Computed values

Crystal; Space group; System; Functional; Remark; Lowest plasmon excitation energy (polarization-averaged or polarized along the best-conducting direction) [eV]
La₄ZnTe₃; Cmmm; -; r²SCAN, for the best-conducting or the mean polarisation; above a zero of ε1 at 0.75 eV that is too damped to count; 10.60
La2CuBi4; P-4m2; -; r²SCAN, for the best-conducting or the mean polarisation; above a zero of ε1 at 1.99 eV that is too damped to count; 12.78
La2InSb4; P-4m2; -; r²SCAN+rVV10, for the best-conducting or the mean polarisation; above a zero of ε1 at 1.47 eV that is too damped to count; 13.71
Zr5Sb3S; P63/mcm; -; r²SCAN, for the best-conducting or the mean polarisation; above a zero of ε1 at 1.09 eV that is too damped to count; 17.92
La₂PtAl₆Ge₄; R-3m; -; r²SCAN, for the best-conducting or the mean polarisation; above a zero of ε1 at 0.84 eV that is too damped to count; 14.91
1T-ZrTe2; P-3m1; -; r²SCAN, for the best-conducting or the mean polarisation; above a zero of ε1 at 0.53 eV that is too damped to count; 17.30
Hf₄C₃; C2/m; wavelength: 633, thickness: 10; r²SCAN, for the best-conducting or the mean polarisation; above a zero of ε1 at 1.07 eV that is too damped to count; 17.91
HfBi; Cmcm; -; r²SCAN, for the best-conducting or the mean polarisation; above a zero of ε1 at 0.37 eV that is too damped to count; 17.10